Calculated properties

| crystal | symmetry | functional | remark | result |
|---|---|---|---|---|
| Li4TlBr5 | P3m1 | r2SCAN+rVV10 | - | mean atomic volume 28 Å³ per atom |
| VIr7 | Fm-3m | DFT (r2SCAN) | - | reflectivity at 450 nm 72 %; reflectivity at 550 nm 71 %; reflectivity at 633 nm 71 %; reflectivity at 650 nm 71 % |
| ordered TiI1.5Br1.5 | Pm | r2SCAN+U+rVV10 | - | b-axis hole effective mass 1.4 mₑ |
| TiCrMn2 | Fm-3m | DFT (r2SCAN) | - | perceptual lightness L* 78; color coordinate a* 4; CIE 1976 b* coordinate 7; metric chroma C*_ab 8 |
| TiMn2B4 | Immm | DFT (r2SCAN) | - | net spin moment 0.7 μB/atom |
| CaTa2O3(PO4)2 | C2/c | DFT (r2SCAN) | - | single-crystal elastic constant C44 44.3 GPa; single-crystal elastic constant C55 57.6 GPa; single-crystal elastic constant C66 53.0 GPa; single-crystal elastic constant C15 -10.1 GPa; single-crystal elastic constant C25 -14.8 GPa; single-crystal elastic constant C35 -6.2 GPa |
| K3Os2P3 | P21/m | DFT (r2SCAN) | - | worst-axis resistivity scaling figure of merit ρ_0 × λ 301 ×10⁻¹⁶ Ω m² |
| SrAg4Zn | P-6m2 | DFT (r2SCAN) | metallic, and in good metals electrons carry most of the heat | B/G 2.78; longitudinal acoustic velocity 3.66 km/s; v_t 1.80 km/s; average sound velocity 2.02 km/s; θ_D 218 K; minimum lattice thermal conductivity 0.53 W/(m·K) |
| Na4Mn2O5 | Fddd | r2SCAN+U | - | single-crystal elastic constant C11 246 GPa; single-crystal elastic constant C12 32.0 GPa; single-crystal elastic constant C13 53.1 GPa; single-crystal elastic constant C22 143 GPa; single-crystal elastic constant C23 36.5 GPa; single-crystal elastic constant C33 180 GPa |
| Ti3TaFe8 | R3m | DFT (r2SCAN) | - | worst-axis resistivity scaling figure of merit ρ_0 × λ 15.0 ×10⁻¹⁶ Ω m²; degree of spin polarization of the current 4 % |
| Ba2TeI2 | P-3m1 | r2SCAN+rVV10 | - | m_e* (DOS) 1.3 mₑ; effective conduction band density of states (300 K) 3.6e+19 per cm³; energy difference between the first and second conduction bands 1.61 eV; m_h 1.5 mₑ; m_dh* 1.4 mₑ; VB effective density of states at 300 K 3.9e+19 per cm³ |
| C12H12Eu2O16 | P-1 | r2SCAN+rVV10 | - | hole mass m_h at 9 degrees from [10−1] 8.9 mₑ; hole mass m_h at 26 degrees from [1−11] 23 mₑ; effective hole mass at 20 degrees from the direction perpendicular to the a–c plane 44 mₑ |